Calculated properties

compound & space group & case & theory & remark & result \\
\hline
Co(0001) (clean surface) & - & surface Co atom (bonded to 9 Co, and to In of the adsorbate; level with the adsorbate-free surface's top heavy atom; one of 2 alike) beside reacted InCl3 (split into In (on Co) and 3 × Cl (on Co)), coverage 1.19 per nm² & r2SCAN ΔSCF on r2SCAN+rVV10 geometries & its lab check passed, but had no case like this; other products may be lower; about the mean of a spin-split line & core-level Co 2p3/2 binding-energy shift (relative to the substrate's own line) -0.05 eV; initial-state part of the Co 2p3/2 shift (relative to the substrate's own line) -0.13 eV; final-state (screening) part of the Co 2p3/2 shift (relative to the substrate's own line) 0.08 eV \\
SrTiO3(110) surface & Pm-3m, no. 221 & cubic perovskite structure, 16.6 Å slab, with a stepped cut in a cell of 5.52 × 7.81 Å, for the Ti atom 1.08 Å below the outermost atom & r²SCAN & in r2SCAN the structure is unstable, or nearly so, even before it's strained; may depend on the slab's thickness & Bader charge 2.20 e; shortest Ti-O distance 1.749 Å \\
monoclinic Ga2O3 & - & iron-indium pair (Fe_Ga–In_Ga), charge +1, spin 2, on the Ga site with 6 O at a mean 2.00 Å and the Ga site with 6 O at a mean 2.00 Å, about C1 symmetry & r2SCAN on HSE06 geometries & the ground state is unsure & net spin on all the Fe atoms 3.45 electrons; net spin on all the Ga atoms 0.04 electrons; net spin on all the In atoms 0.01 electrons; net spin on all the O atoms 0.50 electrons \\
amorphous 1:2:1 indium-gallium-zinc oxide & - & O atom (of a hydroxyl; neighbours Ga at 2.03 Å (which has 5 O), Zn at 2.04 Å (4 O), In at 2.16 Å (6 O); H at 0.994 Å; 0.99 Å from the defect) at interstitial H (charge +1; as a hydroxyl; nearest metals Zn at 2.4 Å, Ga at 2.5 Å, In at 2.7 Å, Zn at 2.8 Å and Zn at 2.9 Å) & r2SCAN with a full core hole & such values missed their lab check; a learned potential made the glass & shift of the onset of the O K-edge absorption (relative to the same atom without the defect) 1.77 eV; shift of the centroid of the O K-edge absorption (relative to the same atom without the defect) 0.78 eV \\